DFT results

alpha-Al2O3 in R-3c, Ga on Al's site next to La on Al's site, charge -1, spin 1/2, about C1 symmetry, nucleus: O with 3 Al at 1.84 to 1.97 Å, 2.28 Å from the atom with the most spin by HSE06 (remark: this charge is never the stable one) -> isotropic ¹⁷O hyperfine coupling a -47.1 MHz, axial ¹⁷O hyperfine coupling b (A∥ = a + 2b) -5.03 MHz, quadrupole coupling eQVzz/h of ¹⁷O 2.93 MHz, field-gradient asymmetry η 0.47, net spin on the atom (in its Voronoi cell) 0.036 electrons, net s spin on the atom (in its PAW sphere) 0.005 electrons
magnesium oxide (MgO), lithium-for-magnesium substitution neighboring a titanium-for-magnesium substitution, charge 0, spin 1/2, about Cs symmetry, nucleus: O with 5 Mg at 2.11 to 2.13 Å and 1 Ti at 2.13 Å, 2.13 Å from the atom with the most spin by r2SCAN on HSE06 geometries (remark: in a test radical the isotropic part was over 25% off the all-electron value) -> isotropic ¹⁷O hyperfine coupling a -2.51 MHz, axial ¹⁷O hyperfine coupling b (A∥ = a + 2b) -3.48 MHz
monoclinic HfO2 in P21/c, Mg on Hf's site next to Ta on Hf's site, charge -2, spin 1/2, about C1 symmetry, nucleus: O with 1 Ta at 1.98 Å, 1 Hf at 2.00 Å and 1 Mg at 2.04 Å, 1.98 Å from the atom with the most spin by PBEsol on HSE06 geometries -> isotropic ¹⁷O hyperfine coupling a 1.97 MHz, axial ¹⁷O hyperfine coupling b (A∥ = a + 2b) -1.43 MHz, quadrupole coupling eQVzz/h of ¹⁷O 1.25 MHz, net spin on the atom (in its Voronoi cell) 0.013 electrons
ordered Hf0.5Zr0.5O2 in No. 7, silicon-for-hafnium substitution neighboring a strontium-for-hafnium substitution, polar orthorhombic phase, Hf and Zr in alternate (001) planes, charge -1, spin 1/2, about C1 symmetry, nucleus: O with 2 Hf at 2.07 to 2.12 Å and 1 Zr at 2.15 Å, 2.56 Å from the atom with the most spin by DD-PBE0 on HSE06 geometries (remark: this charge is never the stable one) -> isotropic ¹⁷O hyperfine coupling a -8.14 MHz, axial ¹⁷O hyperfine coupling b (A∥ = a + 2b) -7.81 MHz, quadrupole coupling eQVzz/h of ¹⁷O 1.60 MHz, net spin on the atom (in its Voronoi cell) 0.044 electrons
zircon (ZrSiO4), nitrogen-for-oxygen substitution neighboring a nitrogen-for-oxygen substitution, charge +1, spin 1/2, about C1 symmetry, nucleus: O with 1 Si at 1.61 Å and 2 Zr at 2.15 to 2.31 Å, 2.83 Å from the atom with the most spin by PBEsol on HSE06 geometries (remark: a lower, rearranged state exists) -> isotropic ¹⁷O hyperfine coupling a -3.08 MHz, axial ¹⁷O hyperfine coupling b (A∥ = a + 2b) -3.20 MHz, quadrupole coupling eQVzz/h of ¹⁷O -2.42 MHz, net spin on the atom (in its Voronoi cell) 0.019 electrons
tetragonal hafnium silicate (HfSiO4) in No. 141, titanium-for-hafnium substitution, charge +1, spin 1/2, about C1 symmetry, nucleus: O with 1 Si at 1.65 Å and 2 Hf at 2.17 to 2.26 Å, 2.41 Å from the atom with the most spin by DD-PBE0 on HSE06 geometries -> isotropic ¹⁷O hyperfine coupling a -35.2 MHz, axial ¹⁷O hyperfine coupling b (A∥ = a + 2b) -36.0 MHz, quadrupole coupling eQVzz/h of ¹⁷O 3.03 MHz, net spin on the atom (in its Voronoi cell) 0.211 electrons
rutile titanium dioxide, magnesium-for-titanium substitution neighboring an oxygen vacancy, charge -1, spin 1/2, about C1 symmetry, nucleus: O with 2 Ti at 1.83 to 1.97 Å and 1 Mg at 1.97 Å, 1.97 Å from the atom with the most spin by PBEsol on HSE06 geometries -> isotropic ¹⁷O hyperfine coupling a 1.16 MHz, axial ¹⁷O hyperfine coupling b (A∥ = a + 2b) -0.38 MHz, net spin on the atom (in its Voronoi cell) -0.005 electrons
gallium nitride (GaN), lithium-for-gallium substitution neighboring an oxygen-for-nitrogen substitution, charge +1, spin 1, about C1 symmetry, nucleus: O with 1 Li at 1.91 Å and 3 Ga at 1.95 to 1.98 Å, part of the defect, 3.45 Å from the atom with the most spin by r2SCAN on HSE06 geometries (remark: in a test radical the isotropic part was over 25% off the all-electron value) -> isotropic ¹⁷O hyperfine coupling a -0.21 MHz, axial ¹⁷O hyperfine coupling b (A∥ = a + 2b) -0.45 MHz
tetragonal SrTiO3 in I4/mcm, Cr on Ti's site, charge -1, spin 3/2, about C1 symmetry, nucleus: O with 1 Ti at 1.90 Å, 1 Cr at 1.97 Å and 3 Sr at 2.65 to 2.75 Å, 1.97 Å from the atom with the most spin, mean of 3 alike by r2SCAN on HSE06 geometries (remark: some of the distortion may be the host's own; its structure isn't quite that of the measured centre; in a test radical the isotropic part was over 25% off the all-electron value) -> isotropic ¹⁷O hyperfine coupling a 0.96 MHz, axial ¹⁷O hyperfine coupling b (A∥ = a + 2b) 0.93 MHz
monoclinic ZrO2 in P21/c, Cl on O's site next to interstitial F, charge +1, spin 1/2, on the O site with 3 Zr at a mean 2.09 Å, about C1 symmetry, nucleus: O with 4 Zr at 2.17 to 2.26 Å, 2.66 Å from the atom with the most spin by r2SCAN on HSE06 geometries (remark: this charge is never the stable one; in a test radical the isotropic part was over 25% off the all-electron value) -> isotropic ¹⁷O hyperfine coupling a -9.34 MHz, axial ¹⁷O hyperfine coupling b (A∥ = a + 2b) -4.69 MHz
wurtzite AlN in P63mc, O on N's site next to S on N's site, charge +1, spin 1/2, about C1 symmetry, nucleus: O with 4 Al at 1.87 to 2.04 Å, part of the defect, 1.97 Å from the atom with the most spin by r2SCAN on HSE06 geometries (remark: this charge is never the stable one; in a test radical the isotropic part was over 25% off the all-electron value) -> isotropic ¹⁷O hyperfine coupling a -182 MHz, axial ¹⁷O hyperfine coupling b (A∥ = a + 2b) -10.6 MHz
monoclinic gallium oxide, beryllium-for-gallium substitution neighboring an indium-for-gallium substitution, charge +1, spin 1, on the Ga site with 4 O at a mean 1.84 Å and the Ga site with 6 O at a mean 2.00 Å, about C1 symmetry, nucleus: O with 1 Be at 1.73 Å and 2 Ga at 1.93 to 2.11 Å, 2.59 Å from the atom with the most spin by PBEsol on HSE06 geometries -> isotropic ¹⁷O hyperfine coupling a -16.5 MHz, axial ¹⁷O hyperfine coupling b (A∥ = a + 2b) -42.3 MHz, quadrupole coupling eQVzz/h of ¹⁷O -5.33 MHz, net spin on the atom (in its Voronoi cell) 0.552 electrons
alpha-quartz SiO2 in P3221, Zr on Si's site next to Zr on Si's site, charge -1, spin 1/2, about C1 symmetry, nucleus: O with 1 Si at 1.58 Å and 1 Zr at 1.97 Å, 3.69 Å from the atom with the most spin by HSE06 (remark: a lower, rearranged state exists) -> isotropic ¹⁷O hyperfine coupling a -19.4 MHz, axial ¹⁷O hyperfine coupling b (A∥ = a + 2b) -3.35 MHz, quadrupole coupling eQVzz/h of ¹⁷O -2.98 MHz, field-gradient asymmetry η 0.27, net spin on the atom (in its Voronoi cell) 0.064 electrons, net s spin on the atom (in its PAW sphere) 0.002 electrons
cubic indium oxide, palladium-for-indium substitution, charge 0, spin 1/2, on the In site with 6 O at a mean 2.18 Å, about Ci symmetry, nucleus: O with 1 Pd at 2.06 Å and 3 In at 2.18 to 2.24 Å, 2.06 Å from the atom with the most spin, mean of 2 alike by DD-PBE0 on HSE06 geometries -> isotropic ¹⁷O hyperfine coupling a -13.1 MHz, axial ¹⁷O hyperfine coupling b (A∥ = a + 2b) -3.02 MHz, quadrupole coupling eQVzz/h of ¹⁷O -4.38 MHz, net spin on the atom (in its Voronoi cell) 0.014 electrons
InGaZnO4 in P2/m, Li on Zn's site next to interstitial F, Ga and Zn ordered in rows, charge +1, spin 3/2, about C1 symmetry, nucleus: O with 2 Ga at 1.83 to 2.05 Å and 1 Zn at 2.21 Å, with the most spin by r2SCAN on HSE06 geometries (remark: in a test radical the isotropic part was over 25% off the all-electron value) -> isotropic ¹⁷O hyperfine coupling a -26.4 MHz, axial ¹⁷O hyperfine coupling b (A∥ = a + 2b) -29.9 MHz
wurtzite ZnO in P63mc, S on O's site next to a vacancy of Zn, charge +1, spin 1/2, about C1 symmetry, nucleus: O with 3 Zn at 1.94 to 1.96 Å, 2.44 Å from the atom with the most spin by r2SCAN on HSE06 geometries (remark: in a test radical the isotropic part was over 25% off the all-electron value) -> isotropic ¹⁷O hyperfine coupling a -109 MHz, axial ¹⁷O hyperfine coupling b (A∥ = a + 2b) -43.6 MHz